When a substitutional Nb impurity at the Ga site in gallium mononitride (charge +1, spin 1/2, about C1 symmetry, nucleus: N with 3 Ga at 1.97 to 1.98 Å and 1 Nb at 2.05 Å, 2.05 Å from the atom with the most spin) is calculated with DD-PBE0 on HSE06 geometries, the ¹⁴N Fermi contact hyperfine constant is -3.14 MHz, the ¹⁴N dipolar HFCC A_dip (A∥ = A_iso + 2A_dip) is 1.76 MHz, the ¹⁴N nuclear quadrupole coupling constant is -0.99 MHz and the spin-up minus spin-down electron count in the atom's Voronoi cell is 0.044 electrons.
We ran r2SCAN on HSE06 geometries on a substitutional vanadium impurity at the Al site in aluminium nitride (charge 0, spin 1, about C3v symmetry, nucleus: N with 3 Al at 1.87 to 1.89 Å and 1 V at 1.97 Å, 1.97 Å from the atom with the most spin, mean of 3 alike) (remark: in a test radical the isotropic part was over 25% off the all-electron value) and found that its ¹⁴N Fermi contact hyperfine constant is -1.90 MHz and its ¹⁴N dipolar HFCC A_dip (A∥ = A_iso + 2A_dip) is -0.47 MHz.
When antisite N on the B sublattice in c-boron nitride (charge -1, spin 1/2, about Cs symmetry, nucleus: N with 4 B at 1.54 to 1.57 Å, 2.38 Å from the atom with the most spin, mean of 2 alike) is calculated with DD-PBE0 on HSE06 geometries, the ¹⁴N Fermi contact hyperfine constant is 8.28 MHz, the ¹⁴N dipolar HFCC A_dip (A∥ = A_iso + 2A_dip) is 1.11 MHz, the ¹⁴N nuclear quadrupole coupling constant is -0.39 MHz and the spin-up minus spin-down electron count in the atom's Voronoi cell is 0.019 electrons.
When a substitutional Bi impurity at the Si site in sinoite (disilicon dinitride oxide) (charge -2, spin 1/2, about C1 symmetry, nucleus: N with 3 Si at 1.72 to 1.74 Å, 3.18 Å from the atom with the most spin) is calculated with DD-PBE0 on HSE06 geometries (remark: this charge is never the stable one), the ¹⁴N Fermi contact hyperfine constant is 14.2 MHz, the ¹⁴N dipolar HFCC A_dip (A∥ = A_iso + 2A_dip) is 2.10 MHz, the ¹⁴N nuclear quadrupole coupling constant is -2.35 MHz and the spin-up minus spin-down electron count in the atom's Voronoi cell is 0.068 electrons.
When a substitutional Bi impurity at the Si site in beta-trisilicon tetranitride (P6₃/m) (charge 0, spin 1/2, about Cs symmetry, nucleus: N with 2 Si at 1.70 Å and 1 Bi at 2.09 Å, 3.32 Å from the atom with the most spin) is calculated with DD-PBE0 on HSE06 geometries (remark: this charge is never the stable one), the ¹⁴N Fermi contact hyperfine constant is 35.8 MHz, the ¹⁴N dipolar HFCC A_dip (A∥ = A_iso + 2A_dip) is 4.85 MHz, the ¹⁴N nuclear quadrupole coupling constant is -2.61 MHz and the spin-up minus spin-down electron count in the atom's Voronoi cell is 0.088 electrons.
We ran PBEsol on HSE06 geometries on a pair made of an interstitial Li atom and a substitutional N impurity at the O site in monoclinic hafnium(IV) oxide (P2₁/c) (charge -1, spin 1/2, on the O site with 4 Hf at a mean 2.20 Å, about C1 symmetry, nucleus: N with 1 Li at 2.04 Å and 4 Hf at 2.13 to 2.23 Å, part of the defect, 3.95 Å from the atom with the most spin) (remark: this charge is never the stable one) and found that its ¹⁴N Fermi contact hyperfine constant is -0.76 MHz, its ¹⁴N dipolar HFCC A_dip (A∥ = A_iso + 2A_dip) is 0.09 MHz, its ¹⁴N nuclear quadrupole coupling constant is 0.56 MHz and its spin-up minus spin-down electron count in the atom's Voronoi cell is 0.003 electrons.